Calculated properties

At the VASP (PBEsol, Makov-Payne) level, VO3 (threefold site) adjacent to Sn and Sr in HfO2 with Δμ(O) = −3 eV shows an optical detrapping energy of the first captured electron of 2.76 eV and a binding energy Eb of 2.60 eV. At the evGW0 level, 2H-AuAlO2 shows a theoretical Eg of 2.04 eV. According to r2SCAN+D4, Bi3 Cl4 O4 Y1 (Pmm2) has a density ρ of 6.91 g/cm^3 and a ΔE vs. competing phases of 2 meV atom⁻¹. According to r2SCAN+rVV10, BaPd2 (P6/mmm) (no spin) has a density ρ of 7.63 g/cm^3, a cohesive energy of the solid of 4.17 eV atom⁻¹ and a total density of states (TDOS) at EF of 0.179 per eV per atom. At the r²SCAN level, Sr2CaTeO6 (R-3) shows an Eb (hydrogenic donor) of 47.95 meV, a donor Bohr radius of 9.9 Å and a total (electronic + ionic) dielectric constant ε0 for screening of a point charge of 15.5. At the r²SCAN level, Au12 Bi2 Ca1 Pb3 (Imm2) shows a density ρ of 14.75 g/cm^3, a ΔE vs. competing phases of 26 meV atom⁻¹, a cohesive energy of the solid of 3.29 eV atom⁻¹ and a total density of states (TDOS) at EF of 0.34 per eV per atom. At the r²SCAN level, a (1 0 0) slab of hafnon (HfSiO4) shows a surface energy γ of 1.16 J/m^2. At the r2SCAN+D4 with independent particles and HSE06's gap level, F2 Te1 Th1 (Pmmn) (gap: HSE06, wavelength: 500, thickness: 500) shows an ε∞ (IPA) of 6.78. At the HSE06 level, Br6 Ca1 Ti1 (P312) shows a theoretical direct band gap of 2.59 eV. At the VASP (PBE) level, ⅓ H + ⅓ OH + ⅓ SH on Si(111) at −2% strain (remark: counted from the hydrogen-terminated face) shows an induced surface stress Δσs of 0.202 N/m. According to r2SCAN+rVV10, CdThV2O8 (I-4m2) has a density ρ of 5.74 g/cm^3, a ΔE vs. competing phases of -19 meV atom⁻¹ and a cohesive energy of the solid of 6.20 eV atom⁻¹. According to HSE06, Ge1 Pb1 S2 (P21/m) has a theoretical direct band gap of 1.19 eV. At the r²SCAN level, MoS2: monolayer MoS2 with 1 H added and 3 Mo removed, structure f3eee1 shows a ΔE vs. initial structure of -2.32 eV. At the NEVPT2 level, Ba2 In1 O5 Sc1 (Ima2) shows a position of the Cr³⁺ ⁴T_2 absorption band of 1.67 eV and a Cr³⁺ ⁴T1(F) band energy of 2.69 eV. At the r²SCAN level, a (2 1 1) slab of As4 Ge3 Re3 (Im-3m) (another cut) shows a surface energy γ of 1.37 J/m^2. At the DFT code (PBEsol) level, AlN: AlN with 5 N added, in charge state +2, structure 29309c shows a ΔE vs. initial structure of 5.65 eV.